HISS run on a Si dangling bond (backed by one Ge, one O and one Si) near the interface of SiO2 on Si0.5Ge0.5(001) strained to Si, 0.7 Å into the Si0.5Ge0.5 from interface 2, total charge 0, reaction: Si-H + H′2 → Si-H′ + HH′ (remark: one path at one site in one model; the reactants have a lower arrangement; the products have a lower arrangement; the same calculation in HSE06 missed its lab check) finished: reaction energy = 0.18 eV
r2SCAN+rVV10 run on regular As-As bond near the Al₂O₃/As-terminated GaAs(001) interface, 1.5 Å into the GaAs from interface 2, the lower As-terminated (001) face of GaAs against Al2O3, total charge 0, reaction: among the atoms of As-As + H2, a step that breaks As-As, As-H, As-H, O-Al and Al-H and forms As-H, As-H and As-H (remark: one path at one site in one model; not checked against measurements) finished: reaction energy = -0.32 eV
HSE06 run on near-interface V_O for SiO₂ on polar 4H-SiC faces, model 3, 0.7 Å into the amorphous SiO2 from interface 1, the Si face, (0001), of 4H-SiC against SiO2, total charge 0, reaction: among the atoms of Si-Si + H2, a step that breaks H-H and forms Si-H and Si-H (remark: one path at one site in one model; not checked against measurements) finished: reaction energy = -2.03 eV
r2SCAN+rVV10 run on dangling bond on a silicon atom with two nitrogen and one oxygen nearest neighbors, in the vicinity of the Si₂N₂O/Si(001) interface, 3.4 Å into the amorphous Si2N2O from interface 2, total charge 0, reaction: Si• + HF → Si-F + H (remark: one path at one site in one model; the released atom ends up bonded, not free; an end point may not be fully relaxed; the reactants have a lower arrangement; not checked against measurements) finished: reaction energy = -1.15 eV
HSE06 run on intact Si–O bond near the amorphous Y₂O₃/amorphous SiO₂ interface, 0.7 Å into the amorphous SiO2 from interface 1, total charge 0, reaction: among the atoms of Si-O + a free H atom, a step that breaks Y-O, Y-O and Si-O and forms Y-O, Y-O, Y-O and O-H (remark: one path at one site in one model; an end point may not be fully relaxed; may include a change elsewhere in the stack; not checked against measurements) finished: reaction energy = -0.66 eV
r2SCAN+rVV10 run on SiO₂/GaN(11̄00) interface with a nearby oxygen vacancy, 0.7 Å into the amorphous SiO2 from interface 1, total charge 0, reaction: the O vacancy + H2 → 2 H on its cations (remark: one path at one site in one model; an end point may not be fully relaxed; the path dips below its end; the end differs between HSE06 and r2SCAN; not checked against measurements) finished: reaction energy = 0.99 eV
HSE06 run on Ge DB with Ge_2O backbonding near the HfO₂/Ge(001) interface, 0.4 Å into the Ge from interface 2, the lower (001) face of Ge against HfO2, total charge 0, reaction: Ge-H + H′2 → Ge-H′ + HH′ (remark: one path at one site in one model; an end point may not be fully relaxed; the path dips below its start; not checked against measurements) finished: reaction energy = 0.00 eV
HISS run on V_N near the Si₃N₄/Al₀.₂₅Ga₀.₇₅N interface on the polar faces of Al₀.₂₅Ga₀.₇₅N, 5.3 Å into the amorphous Si3N4 from interface 2, the N face, (000-1), of Al0.25Ga0.75N against Si3N4, total charge +2, reaction: H in the N vacancy → the vacancy + H on a nearby anion (remark: one path at one site in one model; the products have a lower arrangement; not checked against measurements) finished: reaction energy = 0.37 eV
HSE06 run on near-interface nitrogen vacancy in a-Al₂O₃/a-Si₃N₄, 0.3 Å into the amorphous Si3N4 from interface 1, total charge +1, reaction: among the atoms of the N vacancy + H2, a step that breaks Si-Si, Al-O, Al-O and H-H and forms Si-H, Si-H, Al-O and Al-H (remark: one path at one site in one model; not checked against measurements) finished: reaction energy = -0.49 eV
r2SCAN+rVV10 run on Si-centred dangling bond with O₂Si back-bonds near the interface of SiO₂ grown on Si(110), 1.4 Å into the amorphous SiO2 from interface 1, total charge 0, reaction: Si-F + H2O → Si-OH + HF (remark: one path at one site in one model; the products have a lower arrangement; not checked against measurements) finished: reaction energy = 1.07 eV
LC-ωPBE run on Ge dangling bond with three Ge back-bonds in the near-interface region of Ge(001) covered by GeO₂, 1.5 Å into the Ge from interface 2, total charge 0, reaction: Ge• + H2O → Ge-OH + H (remark: one path at one site in one model; the end is hardly a minimum; not checked against measurements) finished: reaction energy = 1.42 eV
HSE06 run on a Si dangling bond (backed by three Si) near the interface of HfO2 on Si(001), 0.7 Å into the Si from interface 2, the lower (001) face of Si against HfO2, total charge 0, reaction: Si• + HF → Si-F + H (remark: one path at one site in one model; the released atom ends up bonded, not free; the reactants have a lower arrangement; a carrier stays in the bands, so the reacting atoms have another charge; not checked against measurements) finished: reaction energy = -0.87 eV
LC-ωPBE run on a Si dangling bond (backed by three O) near the interface of SiO2 on Si0.75Ge0.25(110) strained to Si, 4.3 Å into the amorphous SiO2 from interface 2, total charge 0, reaction: Si• + HCl → Si-Cl + H (remark: one path at one site in one model; an end point may not be fully relaxed; not checked against measurements) finished: reaction energy = -0.91 eV
RPBE run on threefold-coordinated Ga atom with one dangling bond and three N neighbours, near the interface between SiO₂ and the polar faces of Al₀.₂₅Ga₀.₇₅N, 0.6 Å into the Al0.25Ga0.75N from interface 1, the metal face, (0001), of Al0.25Ga0.75N against SiO2, total charge 0, reaction: among the atoms of Ga-H + NH3, a step that breaks Ga-H, Ga-O and N-H and forms Al-N, Al-H, Ga-O and H-H (remark: one path at one site in one model; the H2 is bound to the site; not checked against measurements) finished: reaction energy = 0.90 eV
RPBE run on Ge dangling bond with three Ge back-bonds in the near-interface region of Ge(001) covered by Al₂O₃, 0.7 Å into the Ge from interface 1, the upper (001) face of Ge against Al2O3, total charge 0, reaction: Ge-H + H′2 → Ge-H′ + HH′ (remark: one path at one site in one model; an end point may not be fully relaxed; the path dips below its start; not checked against measurements) finished: reaction energy = 0.00 eV
HISS run on a Si dangling bond (backed by two N and one O) near the interface of Si4O5N2 on Si(001), 1.9 Å into the amorphous Si4O5N2 from interface 1, total charge 0, reaction: Si-Cl + H2O → Si-OH + HCl (remark: one path at one site in one model; not checked against measurements) finished: reaction energy = -0.40 eV
r2SCAN run on HfO₂/GaN(0001) interface with a nearby nitrogen vacancy, 1.5 Å into the GaN from interface 1, the Ga face, (0001), of GaN against HfO2, total charge +1, reaction: the N vacancy + H2 → 2 H on its cations (remark: one path at one site in one model; the start was held apart, and is no minimum; may include a change elsewhere in the stack; the path dips below its end; not checked against measurements) finished: reaction energy = -2.01 eV